DFT results

Formula; Case; Theory; Remark; σ_peak (O K-edge absorption, 1st of 3 peaks) [Mb]; Maximum cross-section σ_max of O K-edge absorption peak 2 of 3 [Mb]; Photoabsorption cross-section σ at the 3rd of 3 O K-edge peaks [Mb]
a-InGaZnO4 obtained at a quenching rate of 3 K ps⁻¹; "O atom (neighbours Ga at 1.87 Å (which has 4 O), Ga at 1.91 Å (5 O), Zn at 2.15 Å (4 O), Zn at 2.24 Å (3 O); 3.17 Å from the defect) at an O vacancy (charge 0; the missing O was bonded to 1 Ga and 3 Zn; nearest metals Ga at 1.6 Å, Zn at 1.8 Å, Zn at 1.8 Å, Zn at 3.1 Å and Ga at 3.4 Å), 1 eV broadening, energies calibrated against the measured ZnO peak"; r2SCAN with half a core hole; "not checked against measurements; a learned potential made the glass"; 1.39; 1.47; 0.44